DFT results

r²SCAN gives Y5P4S [I4/m] a colour parameter L* of 63, an a* of 0.00, a b* value of -1 and a C* (CIELAB color) of 1.